Relaxed structures from a DFT study of interstitial H in amorphous In-Ga-Sn oxide (In:Ga:Sn = 4:1:1)

They can include metastable forms and reference structures, such as a clean host or a free molecule. Learned potentials proposed many of the starting structures, and made any amorphous part.

A periodic cell (Ga10HIn40O95Sn10, charge +1), relaxed in r2SCAN:
156
Lattice="12.7366 0 0 0 12.7366 0 0 0 12.7366" pbc="T T T"
O 11.722 8.38 0.209
O 12.47 0.315 0.292
O 3.209 5.151 0.388
O 10.169 11.409 0.516
In 3.361 0.908 0.83
O 9.537 1.62 0.821
O 12.256 3.167 0.765
In 0.521 5.099 0.769
O 4.497 2.649 0.916
In 0.884 11.436 0.921
In 10.198 3.683 1.013
O 11.133 5.746 0.971
O 6.655 12.244 0.983
Ga 10.827 0.335 1.171
O 2.031 9.649 1.268
O 5.549 7.14 1.351
In 7.465 8.096 1.364
O 8.153 4.42 1.516
In 6.534 2.852 1.7
O 4.606 10.094 1.699
O 9.506 8.343 1.771
O 0.748 7.002 1.908
In 3.276 3.972 2.297
In 11.379 7.441 2.256
In 10.169 10.217 2.291
O 12.239 10.73 2.282
O 2.131 1.417 2.484
O 1.193 4.23 2.543
O 4.591 0.15 2.629
Sn 5.995 11.288 2.581
In 0.24 2.286 2.656
O 5.366 4.4 2.73
O 11.582 0.788 2.843
Ga 3.133 9.942 2.824
O 7.138 9.588 2.859
O 10.478 3.745 3.101
O 3.273 5.977 3.229
Sn 5.26 6.327 3.219
O 2.19 11.477 3.311
In 8.777 5.082 3.426
O 7.302 6.734 3.369
Ga 1.754 6.943 3.471
O 6.75 2.499 3.711
O 9.697 11.547 3.719
O 10.462 6.316 3.876
O 2.152 8.713 3.875
Sn 3.152 0.458 3.962
O 11.551 8.791 3.957
In 0.514 10.039 3.954
O 7.024 11.998 4.097
O 3.695 2.812 4.23
In 11.921 4.718 4.249
H 4.712 9.268 4.323
O 4.611 10.298 4.284
O 4.923 7.863 4.53
In 7.028 8.448 4.642
O 0.339 2.973 4.747
Ga 5.413 3.481 4.67
In 11.236 12.534 4.677
O 0.512 6.342 4.767
In 6.775 0.987 5.09
O 5.4 5.265 5.259
O 8.218 4.696 5.377
In 8.527 11.094 5.379
O 0.136 11.454 5.383
O 2.03 0.945 5.51
In 10.555 7.686 5.462
O 8.878 8.942 5.505
O 4.671 0.068 5.635
In 2.242 3.191 5.738
O 10.572 1.396 5.759
O 11.273 4.484 6.22
O 6.745 10.075 6.166
O 5.867 2.436 6.287
O 2.541 5.329 6.335
Ga 6.932 5.582 6.315
Sn 4.86 10.809 6.3
O 2.805 10.815 6.42
In 4.215 7.156 6.471
O 10.32 11.424 6.463
O 7.872 0.082 6.611
O 6.558 7.358 6.62
In 12.05 2.547 6.696
Ga 9.534 4.527 6.8
Sn 0.873 6.464 6.802
O 9.298 6.543 6.82
O 2.17 7.974 6.841
Sn 1.399 12.218 6.772
O 8.721 2.825 7.108
Ga 9.416 1.091 7.152
O 11.87 7.393 7.163
O 3.545 2.784 7.448
Sn 4.589 1.075 7.495
O 4.451 9.137 7.512
O 0.022 0.62 7.637
O 1.043 3.332 7.557
In 7.898 8.73 7.562
Ga 2.438 9.529 7.78
In 11.311 10.418 7.907
O 6.792 4.896 8.03
O 0.719 10.562 8.032
O 5.338 11.732 8.065
O 2.803 0.265 8.201
O 9.933 8.916 8.199
In 7.161 2.934 8.402
In 2.961 4.7 8.365
O 4.291 6.271 8.372
O 10.949 2.331 8.488
Sn 10.226 6.939 8.585
O 9.956 4.925 8.675
O 1.173 5.908 8.744
O 9.316 0.174 8.767
O 6.018 1.329 8.897
In 1.743 1.933 8.922
In 7.322 12.222 8.888
O 8.091 7.245 9.289
O 7.229 9.964 9.258
In 6.065 6.262 9.409
In 11.325 0.506 9.453
In 4.979 9.878 9.494
O 2.83 10.069 9.539
O 11.555 11.185 9.892
O 2.869 3.447 9.991
Sn 10.356 3.503 10.049
In 1.169 11.286 10.114
O 8.35 2.954 10.152
Ga 0.162 5.606 10.242
O 11.38 6.723 10.204
O 0.695 0.659 10.255
O 12.36 3.857 10.552
O 5.721 8.011 10.573
Sn 7.75 8.552 10.853
O 7.661 12.411 10.992
O 10.706 1.715 11.109
O 9.726 8.761 11.091
O 5.593 5.181 11.262
O 5.137 10.923 11.3
In 8.513 1.426 11.706
O 9.729 4.596 11.742
In 3.698 3.592 11.849
O 0.876 6.223 11.816
O 0.53 10.234 11.797
In 11.09 10.162 11.789
In 0.154 2.017 11.86
O 3.119 8.208 11.985
In 7.613 4.724 12.074
In 10.321 6.892 12.093
O 8.064 6.881 12.249
Ga 6.741 11.342 12.171
O 2.155 2.277 12.425
In 4.471 6.721 12.361
O 7.015 2.731 12.458
O 7.327 9.599 12.506
In 3.67 10.142 12.552
O 2.655 11.996 12.597
In 1.098 8.193 12.712

A periodic cell (Ga10HIn40O95Sn10, charge +1), relaxed in HSE06:
156
Lattice="12.7366 0 0 0 12.7366 0 0 0 12.7366" pbc="T T T"
O 11.729 8.383 0.213
O 12.471 0.312 0.303
O 3.301 5.158 0.334
O 10.199 11.412 0.517
O 9.53 1.62 0.804
O 12.21 3.16 0.774
In 0.426 5.096 0.783
In 3.326 0.91 0.857
O 4.468 2.635 0.901
In 0.869 11.423 0.911
In 10.164 3.679 1.026
O 11.088 5.768 0.97
O 6.621 12.21 0.993
Ga 10.828 0.351 1.169
O 2.009 9.639 1.272
O 5.589 7.145 1.351
In 7.479 8.134 1.359
O 8.151 4.442 1.537
In 6.508 2.883 1.68
O 4.582 10.077 1.723
O 9.509 8.387 1.808
O 0.712 6.979 1.923
In 3.301 4.032 2.26
In 11.359 7.449 2.268
In 10.198 10.245 2.288
O 12.253 10.743 2.305
O 2.071 1.313 2.494
O 1.238 4.193 2.46
Sn 5.97 11.271 2.589
O 4.565 0.126 2.651
In 0.247 2.289 2.656
O 5.367 4.427 2.698
O 11.56 0.815 2.845
Ga 3.113 9.908 2.835
O 7.094 9.571 2.868
O 10.465 3.785 3.102
O 3.284 6.018 3.18
Sn 5.273 6.341 3.22
In 8.774 5.109 3.44
O 7.301 6.74 3.393
O 2.195 11.426 3.365
Ga 1.737 6.927 3.474
O 6.701 2.479 3.669
O 9.701 11.541 3.726
O 10.462 6.33 3.893
O 2.123 8.694 3.877
Sn 3.122 0.411 3.961
O 11.574 8.777 3.978
In 0.51 10.041 3.976
O 7.017 11.978 4.083
O 3.662 2.848 4.188
In 11.884 4.716 4.292
O 4.608 10.284 4.32
H 4.707 9.269 4.355
Ga 5.385 3.466 4.646
O 4.927 7.844 4.557
O 0.341 2.997 4.731
In 7.022 8.449 4.655
In 11.233 12.537 4.667
O 0.527 6.298 4.779
In 6.761 0.973 5.048
O 5.409 5.246 5.228
O 8.227 4.705 5.384
In 8.525 11.089 5.373
O 0.145 11.487 5.372
O 2.049 0.945 5.51
In 10.555 7.698 5.476
O 8.869 8.937 5.51
O 4.675 0.05 5.649
In 2.242 3.198 5.719
O 10.604 1.381 5.778
O 5.857 2.416 6.23
O 11.26 4.45 6.24
O 6.749 10.07 6.173
O 2.535 5.327 6.346
Ga 6.913 5.564 6.304
Sn 4.87 10.813 6.323
O 2.811 10.828 6.449
O 10.325 11.396 6.441
In 4.229 7.182 6.5
O 7.882 0.09 6.557
O 6.572 7.346 6.635
In 12.058 2.539 6.713
Ga 9.526 4.525 6.815
Sn 0.896 6.463 6.812
O 9.324 6.538 6.825
Sn 1.403 12.225 6.77
O 2.182 7.972 6.873
Ga 9.402 1.088 7.127
O 8.721 2.822 7.114
O 11.884 7.346 7.154
O 3.571 2.821 7.398
Sn 4.594 1.112 7.453
O 1.061 3.295 7.548
O 4.452 9.148 7.525
O 0.038 0.614 7.648
In 7.915 8.729 7.562
Ga 2.435 9.542 7.79
In 11.293 10.44 7.915
O 6.8 4.888 8.025
O 0.703 10.568 8.027
O 5.358 11.716 8.085
O 2.829 0.301 8.168
O 9.964 8.897 8.172
In 7.185 2.942 8.421
In 2.978 4.683 8.353
O 4.316 6.243 8.36
O 10.967 2.336 8.503
Sn 10.24 6.928 8.576
O 9.316 0.154 8.731
O 9.945 4.923 8.693
O 1.181 5.875 8.749
O 6.029 1.337 8.835
In 1.74 1.912 8.921
In 7.322 12.23 8.89
O 8.116 7.261 9.287
O 7.264 9.975 9.253
In 11.313 0.514 9.449
In 6.095 6.284 9.387
In 4.985 9.902 9.495
O 2.821 10.09 9.539
O 11.544 11.199 9.888
O 2.911 3.402 9.962
O 8.383 2.897 10.132
Sn 10.358 3.499 10.057
In 1.139 11.275 10.1
Ga 0.165 5.606 10.25
O 11.379 6.717 10.2
O 0.696 0.65 10.254
O 5.75 8.046 10.53
O 12.347 3.866 10.572
Sn 7.768 8.573 10.837
O 7.629 12.445 10.995
O 10.718 1.708 11.106
O 9.739 8.783 11.082
O 5.699 5.268 11.245
O 5.124 10.905 11.316
In 8.495 1.448 11.71
O 9.709 4.575 11.747
O 0.86 6.205 11.844
O 0.521 10.237 11.789
In 11.096 10.166 11.788
In 0.119 2.005 11.865
In 3.618 3.558 11.85
O 3.137 8.199 12.024
In 7.624 4.785 12.119
In 10.331 6.917 12.081
Ga 6.728 11.347 12.167
O 8.109 6.926 12.262
O 2.11 2.257 12.432
In 4.524 6.732 12.351
O 7.03 2.782 12.463
O 7.344 9.612 12.485
In 3.664 10.137 12.574
In 1.105 8.173 12.733
O 2.66 11.983 12.652

A periodic cell (Ga10HIn40O95Sn10, charge -1), relaxed in r2SCAN:
156
Lattice="12.7366 0 0 0 12.7366 0 0 0 12.7366" pbc="T T T"
O 3.28 5.012 0.1
In 1.059 8.206 0.07
O 12.398 0.336 0.206
O 11.695 8.333 0.247
In 3.594 10.057 0.352
O 10.21 11.339 0.573
O 9.472 1.592 0.747
O 12.214 3.156 0.699
In 0.507 5.058 0.727
In 3.381 0.848 0.841
O 4.559 2.545 0.784
In 0.819 11.503 0.92
O 6.66 12.201 0.899
In 10.155 3.636 1.038
O 11.12 5.693 0.988
Ga 10.778 0.339 1.121
O 5.513 7.12 1.298
In 7.457 8.039 1.365
O 8.132 4.41 1.472
O 1.722 9.673 1.523
In 6.575 2.795 1.676
O 9.495 8.301 1.762
O 0.727 6.89 1.921
In 3.398 3.952 2.004
O 4.592 9.96 2.167
O 1.373 4.026 2.308
In 11.346 7.365 2.264
O 1.959 0.89 2.447
In 10.221 10.16 2.355
O 12.226 11.208 2.516
O 4.637 0.147 2.604
In 0.336 2.235 2.582
O 5.401 4.368 2.563
Sn 6.069 11.325 2.553
O 11.405 1.065 2.741
O 7.208 9.632 2.75
O 3.225 5.878 3.02
O 10.332 3.888 3.115
Sn 5.197 6.25 3.143
O 7.185 6.795 3.342
In 8.7 5.244 3.389
Ga 1.754 6.842 3.469
O 6.678 2.428 3.692
O 11.618 8.893 3.713
O 9.681 11.587 3.68
Ga 3.682 9.582 3.783
In 0.742 10.072 3.753
O 2.643 11.16 3.841
Sn 3.23 0.35 4.027
O 3.656 2.74 4.046
O 10.375 6.485 3.991
O 2.141 8.537 4.083
O 7.048 11.935 4.125
In 11.726 4.803 4.322
O 4.651 7.777 4.374
In 11.412 12.474 4.358
In 6.657 8.602 4.516
O 0.259 3.086 4.602
Ga 5.336 3.372 4.649
O 0.457 6.301 4.739
O 5.146 10.151 4.861
In 6.781 0.937 5.106
O 5.329 5.176 5.108
O 8.151 4.801 5.338
O 0.246 11.488 5.288
O 1.956 1.009 5.417
In 10.474 8.129 5.437
O 8.475 8.904 5.386
In 8.633 11.046 5.399
In 2.164 3.268 5.525
O 4.66 0.162 5.658
O 10.738 1.136 5.743
O 10.587 10.286 6.037
O 11.111 4.408 6.233
O 2.534 5.54 6.239
Ga 6.771 5.595 6.218
O 5.916 2.419 6.298
O 8.158 0.129 6.375
In 4.121 7.295 6.511
O 6.345 7.397 6.496
In 12.011 2.528 6.594
O 2.924 10.95 6.623
Sn 5.006 10.996 6.654
Sn 1.397 12.287 6.74
Ga 9.373 4.582 6.798
Sn 0.858 6.6 6.761
O 9.248 6.698 6.818
O 2.155 8.118 6.951
O 7.078 10.518 6.965
Ga 9.501 1.156 7.128
O 8.658 2.832 7.062
O 3.539 3.059 7.065
O 11.831 7.471 7.105
O 0.973 3.404 7.391
Sn 4.512 1.36 7.563
In 7.823 8.592 7.554
O 0.049 0.716 7.664
O 4.513 9.265 7.758
O 6.84 4.88 7.908
Ga 2.416 9.673 7.882
In 11.149 10.482 7.974
O 2.746 0.501 8.137
O 0.696 10.703 8.065
In 2.922 4.713 8.226
O 5.424 12.271 8.157
O 9.794 12.274 8.275
O 10.769 2.21 8.4
In 7.08 2.852 8.427
O 4.262 6.287 8.364
O 9.792 8.916 8.377
Sn 10.277 6.958 8.523
O 9.921 4.944 8.642
O 1.129 5.932 8.67
In 7.531 11.883 8.738
H 7.689 0.991 8.762
In 1.528 2.018 8.866
O 5.248 2.284 9.187
O 7.936 7.169 9.282
In 11.347 0.441 9.441
In 6.035 6.097 9.38
O 7.033 9.837 9.537
O 2.745 10.04 9.672
O 2.597 3.545 9.902
In 4.823 9.593 9.877
Sn 10.307 3.483 9.991
O 11.57 11.11 9.992
O 8.281 3.093 10.19
Ga 0.18 5.553 10.191
O 11.39 6.671 10.162
In 1.103 11.258 10.195
O 0.645 0.65 10.26
O 12.352 3.762 10.397
O 5.612 7.762 10.73
Sn 7.723 8.408 10.892
O 7.736 12.251 10.932
O 10.577 1.655 10.997
O 9.706 8.645 11.131
O 5.613 4.987 11.178
In 8.446 1.346 11.631
In 3.86 3.42 11.556
O 5.015 10.715 11.616
O 9.805 4.561 11.727
In 0.205 2.028 11.836
O 0.812 6.207 11.791
In 11.04 10.079 11.814
O 0.477 10.223 11.882
In 7.643 4.598 11.959
In 10.332 6.799 12.074
Ga 6.74 11.222 12.116
O 8.056 6.762 12.236
O 3.093 8.222 12.222
O 2.239 2.199 12.337
In 4.471 6.652 12.298
O 7.017 2.632 12.441
O 7.346 9.501 12.519
O 2.656 11.901 12.691

A periodic cell (Ga10HIn40O95Sn10, charge -1), relaxed in HSE06:
156
Lattice="12.7366 0 0 0 12.7366 0 0 0 12.7366" pbc="T T T"
O 2.64 11.907 0.01
O 3.317 5.038 0.091
In 1.047 8.199 0.079
O 12.411 0.355 0.215
O 11.687 8.326 0.226
In 3.565 10.064 0.384
O 10.253 11.341 0.576
O 9.489 1.603 0.727
O 12.184 3.166 0.697
In 0.442 5.068 0.737
O 4.532 2.545 0.765
In 3.337 0.87 0.855
In 0.785 11.487 0.894
O 6.665 12.172 0.911
In 10.136 3.646 1.045
O 11.081 5.715 0.967
Ga 10.79 0.357 1.11
O 5.528 7.122 1.307
In 7.462 8.052 1.364
O 8.139 4.419 1.495
O 1.681 9.674 1.518
In 6.551 2.825 1.663
O 9.49 8.348 1.788
O 0.693 6.884 1.932
In 3.389 3.98 1.992
In 11.321 7.379 2.247
O 4.553 9.97 2.196
O 1.37 4.025 2.261
In 10.256 10.187 2.361
O 1.962 0.926 2.475
O 5.382 4.381 2.519
O 12.237 11.228 2.524
Sn 6.049 11.309 2.54
O 4.617 0.13 2.6
In 0.336 2.254 2.584
O 11.413 1.077 2.735
O 7.143 9.603 2.749
O 3.222 5.897 3.004
O 10.354 3.928 3.112
Sn 5.199 6.242 3.141
O 7.184 6.777 3.343
In 8.711 5.253 3.408
Ga 1.746 6.846 3.465
O 6.647 2.406 3.658
O 11.626 8.9 3.696
O 9.699 11.576 3.709
Ga 3.673 9.579 3.816
In 0.738 10.085 3.752
O 2.635 11.156 3.873
Sn 3.23 0.336 4.024
O 3.648 2.747 4.038
O 10.39 6.497 3.989
O 2.125 8.543 4.075
O 7.015 11.88 4.126
In 11.731 4.816 4.348
O 4.646 7.746 4.387
In 11.412 12.506 4.352
In 6.643 8.578 4.509
O 0.274 3.107 4.602
Ga 5.325 3.338 4.653
O 0.476 6.29 4.755
O 5.129 10.095 4.922
In 6.782 0.907 5.056
O 5.361 5.14 5.074
O 0.226 11.498 5.288
O 1.966 0.992 5.412
O 8.185 4.828 5.365
In 10.482 8.139 5.414
O 8.463 8.898 5.353
In 8.629 11.024 5.403
In 2.172 3.234 5.523
O 4.66 0.14 5.645
O 10.775 1.155 5.751
O 10.567 10.23 6.066
O 11.117 4.403 6.246
O 2.549 5.541 6.248
Ga 6.758 5.568 6.22
O 8.195 0.134 6.288
O 5.933 2.382 6.254
In 4.14 7.314 6.536
O 6.35 7.376 6.485
In 12.03 2.536 6.618
O 2.925 10.95 6.644
Sn 5.012 10.975 6.677
Sn 1.398 12.278 6.73
Ga 9.382 4.56 6.817
Sn 0.9 6.601 6.762
O 9.28 6.752 6.824
O 3.577 3.059 7.026
O 2.177 8.12 6.969
O 7.116 10.491 7.019
Ga 9.506 1.139 7.106
O 8.67 2.818 7.077
O 11.87 7.45 7.087
O 1.012 3.365 7.397
Sn 4.53 1.347 7.515
In 7.881 8.544 7.507
O 0.072 0.71 7.669
O 4.512 9.272 7.795
O 6.841 4.874 7.916
Ga 2.418 9.68 7.897
In 11.133 10.488 7.983
O 2.767 0.506 8.1
O 0.686 10.701 8.063
O 5.431 12.265 8.132
In 2.936 4.687 8.203
O 9.824 12.286 8.249
O 4.272 6.257 8.348
O 10.793 2.231 8.401
In 7.095 2.845 8.423
O 9.819 8.898 8.418
Sn 10.363 6.963 8.483
O 9.917 4.968 8.645
H 7.731 0.938 8.71
O 1.135 5.905 8.663
In 7.504 11.865 8.781
In 1.561 1.983 8.87
O 5.29 2.232 9.124
O 7.854 7.227 9.263
In 11.355 0.456 9.424
In 6.026 6.107 9.382
O 6.987 9.912 9.644
O 2.727 10.053 9.683
O 2.65 3.508 9.872
In 4.805 9.607 9.918
Sn 10.308 3.487 9.986
O 11.553 11.122 9.991
O 8.306 3.049 10.17
Ga 0.192 5.559 10.197
O 11.404 6.677 10.153
In 1.067 11.248 10.179
O 0.647 0.646 10.259
O 12.338 3.784 10.412
O 5.579 7.774 10.743
Sn 7.701 8.424 10.889
O 10.6 1.662 10.984
O 7.721 12.287 10.961
O 9.68 8.653 11.147
O 5.644 5.007 11.173
In 8.451 1.368 11.629
In 3.81 3.44 11.583
O 9.778 4.564 11.711
O 4.982 10.718 11.659
In 0.177 2.037 11.83
O 0.812 6.195 11.807
In 11.027 10.072 11.804
O 0.457 10.223 11.867
In 7.637 4.623 11.975
In 10.316 6.806 12.046
Ga 6.724 11.218 12.111
O 8.056 6.775 12.228
O 2.203 2.213 12.334
In 4.486 6.68 12.31
O 3.079 8.226 12.265
O 7.041 2.663 12.452
O 7.33 9.495 12.52

A periodic cell (Ga10In40O95Sn10), relaxed in r2SCAN:
155
Lattice="12.7366 0 0 0 12.7366 0 0 0 12.7366" pbc="T T T"
In 1.065 8.239 0.067
O 12.402 0.374 0.233
O 3.252 5.09 0.189
O 11.704 8.381 0.249
In 3.608 10.109 0.352
O 10.2 11.374 0.573
O 9.453 1.614 0.73
O 12.199 3.191 0.703
In 0.509 5.079 0.72
O 4.542 2.592 0.824
In 3.359 0.892 0.874
O 11.091 5.725 0.924
In 0.814 11.53 0.904
O 6.659 12.264 0.891
In 10.14 3.665 1.003
Ga 10.771 0.371 1.127
O 5.542 7.141 1.296
In 7.457 8.129 1.371
O 8.114 4.449 1.505
O 1.729 9.71 1.518
In 6.573 2.787 1.669
O 9.502 8.331 1.764
O 0.718 6.913 1.919
In 3.369 3.985 2.089
O 4.639 10.01 2.147
In 11.347 7.386 2.255
O 1.33 4.08 2.352
In 10.216 10.189 2.361
O 1.969 0.933 2.492
O 12.224 11.222 2.507
O 4.664 0.206 2.639
In 0.322 2.255 2.569
O 5.406 4.383 2.618
Sn 6.102 11.396 2.579
O 11.39 1.082 2.757
O 7.256 9.715 2.764
O 10.355 3.927 3.079
O 3.242 5.917 3.055
Sn 5.217 6.295 3.147
O 7.203 6.843 3.346
In 8.732 5.292 3.39
Ga 1.753 6.869 3.464
O 6.704 2.447 3.685
O 11.632 8.917 3.722
In 0.77 10.086 3.716
O 9.688 11.594 3.712
Ga 3.718 9.605 3.758
O 2.675 11.182 3.821
Sn 3.241 0.365 4.048
O 10.416 6.497 3.992
O 3.652 2.792 4.089
O 2.168 8.562 4.058
O 7.112 12.04 4.145
In 11.769 4.794 4.302
O 4.679 7.834 4.371
In 11.432 12.465 4.359
In 6.699 8.648 4.517
O 0.274 3.052 4.624
Ga 5.362 3.446 4.588
O 0.483 6.301 4.745
O 5.199 10.225 4.8
O 5.33 5.243 5.128
In 6.799 1.011 5.158
O 8.155 4.807 5.321
O 0.282 11.488 5.261
In 10.513 8.155 5.43
O 8.539 8.928 5.36
In 8.63 11.095 5.432
O 2.012 1.003 5.477
In 2.18 3.265 5.592
O 4.7 0.159 5.709
O 10.691 1.08 5.765
O 10.583 10.392 6.086
O 11.124 4.389 6.205
Ga 6.807 5.65 6.199
O 5.866 2.505 6.272
O 2.535 5.474 6.274
In 4.141 7.26 6.487
O 6.367 7.438 6.477
O 8.01 0.169 6.62
In 12.016 2.491 6.566
O 2.946 10.904 6.592
Sn 5.027 10.954 6.642
Sn 1.418 12.241 6.742
Ga 9.397 4.584 6.762
Sn 0.86 6.573 6.766
O 9.236 6.699 6.809
O 2.176 8.076 6.93
O 7.095 10.462 6.909
O 8.654 2.825 6.991
O 11.829 7.453 7.101
Ga 9.509 1.165 7.179
O 3.458 2.953 7.24
O 0.935 3.399 7.423
In 7.863 8.567 7.531
Sn 4.529 1.276 7.559
O 0.063 0.677 7.65
O 4.529 9.235 7.739
O 6.843 4.963 7.907
Ga 2.438 9.631 7.864
In 11.179 10.469 8.007
O 0.717 10.663 8.054
O 2.778 0.392 8.179
O 5.476 12.176 8.192
In 7.062 2.947 8.293
In 2.918 4.73 8.284
O 10.795 2.199 8.367
O 4.274 6.289 8.365
O 9.814 8.909 8.365
O 9.672 12.355 8.423
Sn 10.259 6.939 8.52
O 9.89 4.921 8.623
O 1.129 5.943 8.691
In 7.549 11.8 8.709
In 1.609 1.994 8.822
O 5.462 2.055 9.127
O 7.967 7.179 9.314
In 11.389 0.462 9.447
In 6.038 6.154 9.405
O 7.047 9.827 9.504
O 2.76 10.022 9.652
O 8.372 2.714 9.947
O 2.66 3.512 9.936
In 4.834 9.632 9.858
Sn 10.289 3.454 9.967
O 11.595 11.139 9.973
Ga 0.155 5.582 10.204
O 11.357 6.679 10.167
In 1.156 11.284 10.171
O 0.699 0.673 10.256
O 12.312 3.815 10.419
O 5.626 7.813 10.742
O 7.652 12.333 10.84
Sn 7.733 8.462 10.896
O 10.688 1.677 11.026
O 9.713 8.713 11.129
O 5.59 5.056 11.215
In 8.439 1.381 11.617
O 5.004 10.763 11.592
In 3.772 3.492 11.675
O 9.647 4.513 11.67
In 0.161 2.057 11.817
O 0.818 6.241 11.789
In 11.06 10.13 11.821
O 0.495 10.263 11.862
In 7.563 4.749 12.127
In 10.326 6.872 12.066
Ga 6.713 11.295 12.094
O 3.095 8.274 12.225
In 4.455 6.711 12.314
O 8.067 6.852 12.279
O 2.171 2.273 12.439
O 7.028 2.726 12.412
O 7.35 9.582 12.505
O 2.663 11.951 12.703

A periodic cell (Ga10HIn40O95Sn10, charge +1), relaxed in r2SCAN:
156
Lattice="12.7366 0 0 0 12.7366 0 0 0 12.7366" pbc="T T T"
In 1.123 8.199 0.022
O 11.742 8.367 0.196
O 12.502 0.293 0.293
O 3.207 5.155 0.386
O 10.138 11.443 0.456
In 3.377 0.911 0.846
O 9.552 1.618 0.819
O 12.251 3.16 0.776
In 0.5 5.092 0.755
O 4.504 2.664 0.912
In 0.929 11.411 0.936
In 10.184 3.685 1.019
O 11.127 5.752 0.978
O 6.65 12.262 0.989
Ga 10.853 0.335 1.154
O 5.538 7.141 1.356
In 7.438 8.114 1.367
O 2.069 9.595 1.442
O 8.136 4.441 1.519
In 6.536 2.85 1.719
O 9.503 8.339 1.708
O 4.683 10.091 1.685
O 0.735 7.009 1.921
In 10.032 10.252 2.213
O 12.165 10.685 2.164
In 3.289 3.954 2.293
In 11.363 7.467 2.258
O 2.137 1.408 2.503
O 1.202 4.254 2.536
O 4.592 0.206 2.607
Sn 6.005 11.339 2.631
In 0.258 2.289 2.662
O 5.372 4.408 2.742
O 11.602 0.781 2.835
O 7.239 9.669 2.833
Ga 3.315 9.967 2.954
O 10.42 3.749 3.107
O 3.27 5.943 3.228
Sn 5.257 6.33 3.236
O 2.201 11.443 3.331
In 8.74 5.128 3.421
O 7.284 6.793 3.381
Ga 1.699 6.769 3.456
O 6.743 2.513 3.736
O 9.733 11.524 3.717
In 0.462 10.115 3.839
O 10.443 6.332 3.875
Sn 3.179 0.445 3.98
O 2.124 8.645 4.012
O 11.616 8.756 3.979
O 7.117 12.092 4.083
O 3.693 2.829 4.247
O 4.701 10.499 4.199
In 11.848 4.693 4.267
O 4.844 7.836 4.518
In 6.863 8.565 4.607
O 0.321 2.976 4.746
Ga 5.412 3.485 4.699
In 11.22 12.562 4.682
O 0.491 6.271 4.776
H 2.296 8.588 4.99
In 6.819 1.028 5.147
O 5.412 5.26 5.29
O 0.133 11.475 5.331
O 8.217 4.686 5.372
In 8.537 11.094 5.369
O 2.019 0.945 5.502
In 10.514 7.712 5.46
O 8.812 8.927 5.464
O 4.668 0.118 5.633
In 2.231 3.178 5.744
O 10.548 1.402 5.776
O 11.254 4.466 6.242
O 6.742 10.109 6.166
Sn 4.843 10.807 6.205
O 5.865 2.456 6.33
O 2.535 5.319 6.348
Ga 6.967 5.613 6.316
O 2.781 10.793 6.336
O 10.334 11.401 6.44
In 4.267 7.114 6.459
O 6.535 7.373 6.627
O 7.884 0.075 6.663
In 12.045 2.535 6.707
O 2.143 8.011 6.666
Sn 1.383 12.205 6.747
Ga 9.513 4.507 6.812
Sn 0.862 6.447 6.802
O 9.272 6.532 6.822
O 8.694 2.812 7.117
O 11.856 7.361 7.149
Ga 9.431 1.096 7.208
Sn 4.582 1.039 7.51
O 3.519 2.746 7.476
In 7.895 8.733 7.529
O 4.424 9.135 7.466
O 0.013 0.607 7.631
O 1.03 3.334 7.566
Ga 2.451 9.523 7.727
In 11.304 10.422 7.91
O 6.801 4.911 8.034
O 0.719 10.545 7.99
O 5.315 11.719 8.014
O 2.782 0.221 8.191
O 9.936 8.906 8.161
In 7.124 2.937 8.404
In 2.955 4.691 8.374
O 4.271 6.276 8.38
O 10.924 2.304 8.487
Sn 10.207 6.929 8.584
O 9.941 4.913 8.682
O 9.361 0.102 8.783
O 1.184 5.943 8.75
O 6.009 1.309 8.912
In 1.752 1.914 8.91
In 7.324 12.21 8.875
O 7.225 9.967 9.235
O 8.096 7.258 9.284
In 6.061 6.275 9.405
In 11.345 0.489 9.476
In 4.972 9.893 9.46
O 2.82 10.033 9.494
O 11.608 11.156 9.903
O 2.846 3.445 10.001
O 8.355 2.905 10.138
Sn 10.348 3.491 10.056
In 1.182 11.256 10.096
Ga 0.156 5.62 10.244
O 11.366 6.723 10.202
O 0.712 0.643 10.255
O 12.354 3.866 10.549
O 5.718 8.022 10.558
Sn 7.75 8.569 10.844
O 7.638 12.41 10.987
O 10.73 1.708 11.118
O 9.73 8.776 11.089
O 5.587 5.185 11.258
O 5.122 10.913 11.287
In 8.504 1.41 11.718
O 9.713 4.585 11.747
In 3.692 3.595 11.85
O 0.877 6.231 11.82
O 0.59 10.22 11.823
In 11.124 10.151 11.802
In 0.162 2.007 11.864
O 3.119 8.219 12.014
In 7.6 4.738 12.094
In 10.309 6.901 12.097
O 8.054 6.89 12.241
Ga 6.716 11.352 12.18
O 2.16 2.269 12.438
In 4.469 6.72 12.363
O 7.025 2.736 12.475
O 7.322 9.608 12.5
In 3.7 10.127 12.602
O 2.687 11.972 12.642
